First-principles data

We ran DFT-r2SCAN on Ru2Ge3 [#60] and found that its total magnetic moment per atom is 0.00 μ_B/atom.
We ran r2SCAN+U on Na3CuFe2O6 [#12] and found that its E_form is -1.56 eV per atom.
When ThNbC2 [#166] is calculated with PBEsol with the coupling to phonons, the γ is 5.99 mJ/(mol K²).
When Ba4In2N [#141] is calculated with DFT-r2SCAN, the ρ is 5.42 g/cm³, the energy relative to the most stable decomposition products is 16 meV per atom, the cohesion energy is 3.11 eV per atom and the DOS at the Fermi level is 0.55 per eV per atom.
When L21 Ru2FeSn is calculated with Meep, on r2SCAN, the extinction ratio of the wire-grid polariser at a wavelength of 248 nm is 23.3 dB and the wire-grid polarizer transmittance at 248 nm is 44 %.
We ran r2SCAN+rVV10 on Rb5CuO2S [P4/mmm] and found that its E_form is -1.18 eV per atom.
We ran r2SCAN, for the best-conducting or the mean polarisation on Zr5Ga4 [#193] (remark: above a zero of ε1 at 2.29 eV that is too damped to count) and found that its ħω_p of the lowest plasmon (most conductive polarisation or polarisation average) is 16.55 eV.
When FeTiO3 [#9] is calculated with r2SCAN+U, the G is 73 GPa and the Young's modulus (Y) is 192 GPa.
We ran DFT-HSE06 on SrSnGeO5 [#15] and found that its E_form is -2.14 eV per atom.
When chalcopyrite AgGaSe2 is calculated with at 0 K, r2SCAN, the largest clamped electro-optic coefficient is 4.76 pm/V, the maximum ratio of clamped n³r to the dielectric constant in the field direction is 9.70 pm/V and the n³r^S in the optimum orientation is 102.9 pm/V.
We ran r2SCAN+rVV10 on kusachiite (Bi2CuO4) and found that its bulk modulus is 67 GPa.
We ran r2SCAN+DMFT at 600 K with a fixed double counting on ThFe2Ge2 [#139] and found that its daylight transmittance of a 10 nm film of the metal from dynamical mean-field theory is 26 %, its band gap in the paramagnetic state (DMFT optics) is 0.0 eV, its DMFT optical spectral weight below 0.5 eV relative to band theory is 80 %, its α_DMFT(λ = 5000 nm) is 24.6 per μm, its reflectivity at 5000 nm (DMFT) is 81 % and its DMFT solar absorptance of a flat surface is 50.2 %.
When BiTh3Te2 [P4/mmm] is calculated with the bands' velocities (r2SCAN, with PBEsol's spin-orbit correction), the ħω_p (r2SCAN, incl. any SOC correction) is 3.53 eV.
We ran DFT-r2SCAN on Heusler ScPd2Al and found that its average volume per atom is 15.9 Å³ per atom.
When Mg9V10O24 [#2] is calculated with r2SCAN+U, the calculated direct band gap is 0.72 eV.
We ran r2SCAN+U on Li5Fe5Cr2O12 [#5] (remark: without LO-TO splitting) and found that its highest-frequency Γ mode without LO–TO splitting is 636 1/cm.